DFT-LDA run on LaPd2ZnHg (F222) (remark: doubtful: it includes the strain energy of another functional's geometry) finished: energy of mixing ΔE_mix (reference states: LaPd2Zn2 and LaPd2Hg2, both in space group I4/mmm) = 17.12 meV atom⁻¹